First-principles data

When Hf5TiC4N2 (#12) is calculated with BEEF-vdW, the average volume per atom is 12.0 Å^3/atom.
We ran MGGAC on Mn3FeAl4 (#123) (-4.5% uniaxial strain along [001]) and found that its DOS within ~0.2 eV of EF is 0.548 states/eV per atom, its electron spin polarization in an energy window around EF is -37.52 % and its largest local magnetic moment (spin contribution) is 3.193 μ_B.
We ran TPSS on TaTiW2 (P42/mmc) (remark: doubtful: it includes the strain energy of another functional's geometry) and found that its configurational energy (Fm-3m ordering taken as zero) is 9.213 meV/atom.
When Ti6Fe7 (#166) is calculated with PBEsol, the formation energy per atom is -0.31 eV atom⁻¹.
When ZrMo2SiC4 (#156) is calculated with optB88-vdW, the theoretical band gap Eg is 0.00 eV.
When Cu3AuS2 (R32) is calculated with LMBJ, the theoretical minimum vertical band gap is 1.708 eV.
When Rb2MgCdF6 (Fm-3m) is calculated with LDA, the theoretical band gap Eg is 4.91 eV.
We ran r2SCAN on TlRuCrO6 (#149) and found that its average volume per atom is 11.7 Å^3/atom.
We ran r2SCAN on K4AuI2Cl (#2) and found that its CBM effective mass is 0.63 mₑ.
We ran MACE-MPA-0 (machine-learned potential) on CaMgZnSi2 (I-4m2) (on the lattice of CaAgZnSi2) and found that its GH is 35.25 GPa, its Young's modulus (Voigt–Reuss–Hill average) is 90.89 GPa, its elastic constant C11 is 120.1 GPa, its elastic constant C12 is 25.75 GPa, its elastic constant C13 is 54.42 GPa and its elastic constant C33 is 153.6 GPa.
We ran optPBE-vdW on CoPdSn6 (R-3) (on the lattice of CoCuSn6) and found that its theoretical band gap Eg is 0.00 eV.
We ran AM05 on NbMoIr2Co4 (Amm2) and found that its net magnetization is 0.12 Bohr magnetons per atom.
When Nb3CN2 (#71) (+1.5% shear strain between [010] and [001]) is calculated with PBEsol, the theoretical band gap Eg is 0.00 eV.
When ZnTiF6 (zinc hexafluorotitanate) (#163) is calculated with LDA (remark: doubtful: it includes the strain energy of another functional's geometry), the formation energy per atom is -3.18 eV atom⁻¹.
We ran r2SCAN on SnGe2Pb2 (#44) and found that its theoretical band gap Eg is 0.00 eV.
We ran PBEsol on La4AlSiNO8 (#14) and found that its bulk modulus is 120 GPa.
We ran HISS on Fe4CoSe8 (#12) and found that its net magnetization is 0.85 Bohr magnetons per atom.
We ran HSE06+D3(BJ) on AsOF (#4) and found that its theoretical minimum vertical band gap is 5.520 eV and its directional harmonic mean hole mass ⟨1/mh*⟩⁻¹ is 1.658 mₑ.
We ran MS-PBEl on Cu3AsTe4 (#31) and found that its theoretical band gap Eg is 0.00 eV.
We ran PET-OMat-S (machine-learned potential) on NbWOs6 (#164) and found that its bulk modulus is 317 GPa.
We ran SevenNet-l3i5 (machine-learned potential) on Sn4P5 (#12) (remark: doubtful: it relaxed to a cell whose proportions differ from the given one's by over 8%) and found that its lowest optical phonon frequency at Γ (imaginary shown as negative) is -82.63 cm-1.
When BaAl2SnO6 (#123) is calculated with SevenNet-0 (machine-learned potential), the formation energy per atom is -2.26 eV atom⁻¹.
We ran PBEsol+D3(BJ) on F (fluorine) (#69) (at 2 GPa) and found that its theoretical band gap Eg is 2.45 eV.
When Cs3MoO3Br3 (#146) is calculated with HSE06, the theoretical band gap Eg is 3.93 eV.